Calculated properties

crystal, system, theory, remark, result
oxygen-vacancy–nitrogen complex near the interface of an amorphous Al2O3 film on amorphous InGaZnO4, 0.2 angstroms inside the InGaZnO4 (amorphous) from interface 1, TASK, one site in one model; shallow levels aren't counted; the defect moves or rebonds away from this site; includes a wider rearrangement of the stack; a more oxidized form may be more stable; its depth differs with its charge, thermodynamically stable charge state with EF at the valence band maximum of amorphous InGaZnO4 5 e
Ga on Si's site near the interface of amorphous SiO2 on amorphous InGaZnO4, "1.9 Å into the amorphous SiO2 from interface 1, at a site bonded to 4 O", TASK, one site in one model; shallow levels aren't counted, thermodynamically stable charge state with EF at the valence band maximum of amorphous InGaZnO4 0.00 e; stable charge state with the Fermi level at the conduction band minimum of a-InGaZnO4 -1 e
substitutional Zn on an Hf site near the amorphous HfO2/amorphous InGaZnO4 interface, "1.3 Å deep in the a-HfO2 layer measured from interface 2, bonded to 6 O", TASK, one site in one model; shallow levels aren't counted; includes a wider rearrangement of the stack, thermodynamically stable charge state with EF at the valence band maximum of amorphous InGaZnO4 2 e; stable charge state with the Fermi level at the conduction band minimum of a-InGaZnO4 -2 e